DFT results

[r2SCAN meta-GGA] triclinic Yb3AgO6 (P-1, #2): nearest neighbours (Ag–O) = 2.00 Å, nearest neighbours (Yb–O) = 2.18 Å
[r2SCAN meta-GGA] tetragonal YAuGa3 (I-4m2, #119): nearest neighbours (Ga–Ga) = 2.39 Å, nearest neighbours (Au–Ga) = 2.58 Å, nearest neighbours (Y–Ga) = 3.19 Å
[r²SCAN+U] orthorhombic MnFeF4 (Pnc2, #30): nearest neighbours (Fe–F) = 2.06 Å, nearest neighbours (Mn–F) = 2.07 Å
[r2SCAN meta-GGA] orthorhombic Ag2Zn4Al5 (Pbam, #55): nearest neighbours (Ag–Zn) = 2.63 Å, nearest neighbours (Zn–Zn) = 2.68 Å, nearest neighbours (Zn–Al) = 2.69 Å, nearest neighbours (Ag–Al) = 2.74 Å
[r²SCAN+rVV10] monoclinic Cs3RbF (P2_1/c, #14): nearest neighbours (Cs–F) = 2.76 Å, nearest neighbours (Rb–Rb) = 5.18 Å
[r²SCAN+rVV10] C30H16Cl2CuN4O4 (P-1): nearest neighbours (H–C) = 1.08 Å, nearest neighbours (C–O) = 1.22 Å, nearest neighbours (N–C) = 1.29 Å, nearest neighbours (C–C) = 1.38 Å, nearest neighbours (N–Cu) = 2.05 Å, nearest neighbours (Cu–Cl) = 2.26 Å
[r2SCAN meta-GGA] La6CoRh2Pt (R3): nearest neighbours (La–Co) = 2.78 Å, nearest neighbours (La–Rh) = 2.86 Å, nearest neighbours (La–Pt) = 2.96 Å
[r²SCAN+rVV10] monoclinic K2NaInI4 (P2/m, #10): nearest neighbours (Na–I) = 3.30 Å, nearest neighbours (In–I) = 3.43 Å, nearest neighbours (K–I) = 3.43 Å
[r2SCAN meta-GGA] BaRhZn2Ga (P4/mmm): nearest neighbours (Rh–Ga) = 2.38 Å, nearest neighbours (Rh–Zn) = 2.45 Å, nearest neighbours (Ba–Zn) = 3.41 Å
[r²SCAN+rVV10] GdYH2Br4 (P-6m2): nearest neighbours (Gd–H) = 2.22 Å, nearest neighbours (Y–H) = 2.22 Å, nearest neighbours (Y–Br) = 2.92 Å, nearest neighbours (Gd–Br) = 2.94 Å
[r²SCAN+U+rVV10] monoclinic CsPbVBr6 (C2, #5): nearest neighbours (V–Br) = 2.56 Å, nearest neighbours (Pb–Br) = 3.00 Å, nearest neighbours (Cs–Br) = 3.55 Å
[r2SCAN meta-GGA] trigonal TbTmAg2O4 (P-3m1, #164): nearest neighbours (Ag–O) = 2.06 Å, nearest neighbours (Tm–O) = 2.25 Å, nearest neighbours (Tb–O) = 2.28 Å
[r²SCAN+U] La2MnO6 (C2/c): nearest neighbours (Mn–O) = 1.63 Å, nearest neighbours (La–O) = 2.38 Å
[r²SCAN+rVV10] triclinic C16H17ClN4OS (P-1, #2): nearest neighbours (H–N) = 1.01 Å, nearest neighbours (C–H) = 1.08 Å, nearest neighbours (C–N) = 1.16 Å, nearest neighbours (C–O) = 1.22 Å, nearest neighbours (C–C) = 1.39 Å, nearest neighbours (C–S) = 1.73 Å
[r2SCAN meta-GGA] orthorhombic ordered Ba0.25Sr0.25Ca0.5 (Cmcm, #63): nearest neighbours (Sr–Ca) = 4.10 Å, nearest neighbours (Ba–Ca) = 4.14 Å
[r2SCAN meta-GGA] Li2Mg6Pd (P-3m1): nearest neighbours (Mg–Pd) = 2.72 Å, nearest neighbours (Li–Mg) = 2.76 Å, nearest neighbours (Mg–Mg) = 2.89 Å
[r2SCAN meta-GGA] Hf3In3Al2 (P-62m): nearest neighbours (Hf–Al) = 2.84 Å, nearest neighbours (In–Al) = 2.97 Å
[r2SCAN meta-GGA] PdPt5Zn2 (Pbam): nearest neighbours (Pd–Zn) = 2.73 Å, nearest neighbours (Pt–Pt) = 2.73 Å, nearest neighbours (Pt–Zn) = 2.73 Å
[r2SCAN meta-GGA] rhombohedral BaPt2CuZn4 (R-3m, #166): nearest neighbours (Cu–Zn) = 2.42 Å, nearest neighbours (Pt–Zn) = 2.57 Å, nearest neighbours (Ba–Zn) = 3.34 Å
[r2SCAN meta-GGA] Na4Sc3NpSe8 (R-3m): nearest neighbours (Sc–Se) = 2.75 Å, nearest neighbours (Np–Se) = 2.88 Å, nearest neighbours (Na–Se) = 2.91 Å
[r2SCAN meta-GGA] tetragonal NdSm3Cu2O8 (P4mm, #99): nearest neighbours (Cu–O) = 1.96 Å, nearest neighbours (Sm–O) = 2.30 Å, nearest neighbours (Nd–O) = 2.32 Å
[r2SCAN meta-GGA] Li4PtIrO6 (C2): nearest neighbours (Ir–O) = 1.98 Å, nearest neighbours (Pt–O) = 2.02 Å, nearest neighbours (Li–O) = 2.06 Å
[r2SCAN meta-GGA] orthorhombic YTaCo2Sb2 (Pmn2_1, #31): nearest neighbours (Ta–Co) = 2.36 Å, nearest neighbours (Co–Sb) = 2.50 Å, nearest neighbours (Y–Co) = 2.72 Å
[r²SCAN+rVV10] C13H17NO4 (P-1): nearest neighbours (H–O) = 1.01 Å, nearest neighbours (H–N) = 1.02 Å, nearest neighbours (C–H) = 1.08 Å, nearest neighbours (C–O) = 1.23 Å, nearest neighbours (C–C) = 1.39 Å
[r2SCAN meta-GGA] triclinic TiNb4V (P-1, #2): nearest neighbours (Nb–Nb) = 2.66 Å, nearest neighbours (Nb–V) = 2.71 Å, nearest neighbours (Ti–Nb) = 2.75 Å
[r2SCAN meta-GGA] rhombohedral BaF4 (R-3m, #166): nearest neighbours (F–F) = 1.60 Å, nearest neighbours (Ba–F) = 2.68 Å
[r²SCAN+rVV10] triclinic C10H9Mo2N3O8 (P-1, #2): nearest neighbours (N–H) = 1.03 Å, nearest neighbours (C–H) = 1.08 Å, nearest neighbours (C–O) = 1.25 Å, nearest neighbours (N–N) = 1.33 Å, nearest neighbours (C–N) = 1.34 Å, nearest neighbours (Mo–O) = 1.70 Å
[r²SCAN+rVV10] C9H11BrN2O4 (P21): nearest neighbours (H–O) = 1.00 Å, nearest neighbours (H–N) = 1.03 Å, nearest neighbours (C–H) = 1.08 Å, nearest neighbours (C–O) = 1.21 Å, nearest neighbours (O–N) = 1.23 Å, nearest neighbours (C–C) = 1.38 Å
[r2SCAN meta-GGA] monoclinic Ca2OClF (C2/m, #12): nearest neighbours (Ca–O) = 2.12 Å, nearest neighbours (Ca–F) = 2.27 Å, nearest neighbours (Ca–Cl) = 2.88 Å
[r2SCAN meta-GGA] ScZr4As5 (Immm): nearest neighbours (Zr–As) = 2.71 Å, nearest neighbours (Sc–As) = 2.72 Å
[r2SCAN meta-GGA] monoclinic Ag5MnSe5 (C2/m, #12): nearest neighbours (Mn–Se) = 2.53 Å, nearest neighbours (Ag–Se) = 2.56 Å
[r2SCAN meta-GGA] cubic LuB12 (lutetium dodecaboride) (Fm-3m, #225): nearest neighbours (B–B) = 1.70 Å, nearest neighbours (Lu–B) = 2.77 Å